Mn2CoSb (F-43m), (110) surface, 4.2 Å film by vdW-DF-cx (remark: doubtful: it includes the strain energy of another functional's geometry) -> surface energy per unit area 1.69 J/m2
K2NiO2 (110) surface (I4/mmm, #139), 11.1 Å slab by HISS (remark: doubtful: it includes the strain energy of another functional's geometry) -> surface energy per unit area 0.20 J/m2
TiCoPtGa (100) surface (I-4m2, #119), 5.8 Å slab by SCAN+rVV10 (remark: doubtful: it includes the strain energy of another functional's geometry) -> surface energy per unit area 2.70 J/m2
Hf2FeIn (110) surface (P4/mmm, #123), 4.3 Å slab by DFT (r2SCAN) -> surface energy per unit area 1.50 J/m2
Cu3Au-type Pt3Sn (111) surface, 11.6 Å slab by DFT (r2SCAN) -> surface energy per unit area 1.39 J/m2
MgZrPtPd (110) surface (F-43m, #216), 9.2 Å slab by DFT (r2SCAN) -> surface energy per unit area 1.42 J/m2
Si3CSn2 (010) surface (Cm, #8), 5.8 Å slab by MS1 (remark: doubtful: it includes the strain energy of another functional's geometry) -> surface energy per unit area 1.12 J/m2
Zr2Ni7 (001) surface (C2/m, #12), 17.9 Å slab by DFT-PBEsol -> surface energy per unit area 2.43 J/m2
La2Rh (11-20) surface (R-3m, #166), 10.6 Å slab by optPBE-vdW (remark: doubtful: it includes the strain energy of another functional's geometry) -> surface energy per unit area 0.96 J/m2
Y5AuTe4 (001) surface (I4/m, #87), 12.1 Å slab by rMS-RPBEl (remark: doubtful: it includes the strain energy of another functional's geometry) -> surface energy per unit area 0.44 J/m2
RuRh2Co2Al5 (010) surface (Cm, #8), 6.2 Å slab by PET-OMat-S (machine-learned potential) -> surface energy per unit area 2.05 J/m2
Mg3Zr4 (0001) surface (P6_3/m, #176), 12.4 Å slab by DFT-PBEsol -> surface energy per unit area 1.33 J/m2